DFT results

optB86b-vdW gives cubic NbPt2 [Fd-3m, No. 227] (same cell size and shape as NbCo2) a computed band gap of 0.00 eV.

HISS gives tetragonal Ni2Cu2Sn [I4mm, No. 107] a computed band gap of 0.00 eV.

LDA predicts that orthorhombic PtNi3Ge2Si2 [Amm2, No. 38] has a computed band gap of 0.00 eV.

HISS gives tetragonal Ir10CoNi [I4/mmm, No. 139] (remark: doubtful: the cell isn't fully relaxed) a computed band gap of 0.00 eV.